DFT results

GGA-PBEsol predicts that neutral Sb on the P site in In₄PAsSb₂ (P3m1, trigonal) (-0.75% biaxial strain in the (0001) plane of the ordered structure, 32-atom supercell) has an average outward relaxation of the first-neighbor shell around the defect of 0.177 Å and a largest host-atom relaxation distance of 0.276 Å.
r²SCAN+rVV10 gives LiMg₂Ga (Fm3̄m, cubic) an electronic DOS in a window of about ±0.4 eV centered on the Fermi energy of 0.173 states/eV per atom.
GGA-PBEsol predicts that InGaAsSb (P3m1) has an electronic DOS in a window of about ±0.4 eV centered on the Fermi energy of 0.137 states/eV per atom.
GGA-PBE gives In₂AlSb₂As (112̄0) (P3m1, trigonal) (6.6 Å thick) an IP of 4.76 eV.